First-principles data

Q: What does r2SCAN+rVV10 give for a surface Rh atom (bonded to 9 Rh, and to Cl and Al of the adsorbate; 0.1 Å above the adsorbate-free surface's top heavy atom; one of 2 alike) beside reacted AlCl3 (split into AlCl2 (on Rh) and Cl (on Rh)) on clean (111) surface of rhodium (coverage 1.01 per nm²) (remark: other products may be lower)?
A: The minimum Rh–Rh bond length is 2.68 Å, the largest bonded Rh–Rh distance is 2.77 Å, the surface–adsorbate Rh–Cl bond length is 2.41 Å and the surface–adsorbate Rh–Al bond length is 2.52 Å.